## CoNb₄P in P4/mcc, P-site B, 1-in-4 replacement
r2SCAN results
energy of substitution: 1.1 eV

## Nb3Te in Pm-3n, Sc substituting for Nb, 1 in 24
SevenNet-l3i5 (machine-learned potential) results
energy of substitution: -0.4 eV

## AgLaO in P4/nmm, Ag-site Mn, 1-in-8 replacement
PBEsol results
energy of substitution: 1.8 eV

## Pt2Al3 in P-3m1, Ga substituting for Pt, 1 in 18
r2SCAN+SOC results
remark: doubtful: it includes the strain energy of another functional's geometry
energy of substitution: 2.7 eV

## hexagonal close-packed elemental silver, substitutional In impurity, 1-in-36 replacement
GAM results
remark: doubtful: it includes the strain energy of another functional's geometry
energy of substitution: -0.5 eV

## Ta4NbCN4 in P3m1, Mo substituting for Nb, 1 in 4
PET-OMAD-S (machine-learned potential) results
energy of substitution: 0.5 eV

## Fe2Si in P-62m, Co substituting for Fe (13-fold site), 1 in 18
HSE06 results
energy of substitution: -0.1 eV

## D88 pentatitanium trisilicide, Ti-site Nb (8-fold site), 1-in-20 replacement
PBEsol results
energy of substitution: 0.3 eV

## AsPd₂PtSr in C2/m, Sr-site Ca, 1-in-6 replacement
r2SCAN+SOC results
remark: doubtful: it includes the strain energy of another functional's geometry
energy of substitution: 0.0 eV

## Fe₄MoTa in F4̄3m, Mo-site W, 1-in-4 replacement
r2SCAN results
energy of substitution: 0.1 eV

## Pb3S2Se in P4/mmm, Sn substituting for Pb (next to 5 S and 1 Se), 1 in 12
r2SCAN+rVV10 results
remark: doubtful: it includes the strain energy of another functional's geometry
energy of substitution: 0.5 eV

## ordered HfIrCoIn₀.₅Ga₀.₅ in P4̄m2, In-site Tl, 1-in-4 replacement
r2SCAN results
energy of substitution: 1.3 eV